Simulation summary

formula; space group; system; method; unpaired electron count at charge 0
ZnInGeAs3; Cm; Co on Zn's site; r2SCAN+rVV10 with HSE06 band edges; 3